Computed values

Crystal, Space group, System, Functional, Remark, Result, measured
NiCo2, P-3m1, "(0001) surface plane, 18.0 Å film", vdW-DF2, -, work function 5.07 eV, -
ordered HfS1.5Se0.5, P3m1, "As_S center (site 3 of 3), 1 in 12", r²SCAN+D3(BJ), doubtful, net spin moment of the cell 0.222 μB; largest spin moment on one atom 0.050 μB, -
TaSiC2, P63mc, "(11-20) surface, 4.8 Å film", PBE, -, surface energy 1.92 J/m², -
TiZr2Hf2N5, C2/m, "V_N^{×} center (next to 2 Hf, 1 Ti and 3 Zr), 30-atom cell", r2SCAN, -, mean outward shift of the defect site's first shell of neighbours 0.049 Å; largest shift of a host atom 0.080 Å, -
VTa2C3, Immm, "(100) surface plane, 9.2 Å film", PBE, -, work function 4.23 eV, -
ReO3, P6322, "Nb substituting for Re, under +1.5% of biaxial strain in the (0001) plane, 1 in 6", PBE, doubtful: it includes the strain energy of another functional's geometry, substitution energy -2.67 eV, -
Au, -, "film with its surfaces parallel to the (111) planes, about 12 Å thick", vdW-DF-cx, -, work function 5.34 eV, -
monoclinic AlGaO3, C2/m, "(100) surface plane, 17.5 Å film", PBE, doubtful: it includes the strain energy of another functional's geometry, surface energy 0.77 J/m², -
InBSb2, P3m1, "(11-20) surface plane, 4.0 Å film", LDA, -, ionization potential 4.96 eV, -
trigonal Te, -, "(0001) surface plane, 6.0 Å film", RPBE+D3, -, theoretical smallest direct gap 0.955 eV, "bulk Te (hexagonal, P3121): band gap 0.32 eV (electrical conductivity)"
SiGe, P-6m2, "(11-20) surface, 7.8 Å film, hydrogen-capped", PBE, doubtful: it includes the strain energy of another functional's geometry, surface energy relative to the bulk and H2 molecules 0.247 J/m², -
Al2ScAs3, P-6m2, "V_As^{×} center (next to 6 Al), 24-atom cell", PBEsol, -, density of states within about 0.4 eV of the Fermi level 0.336 states/eV per atom, -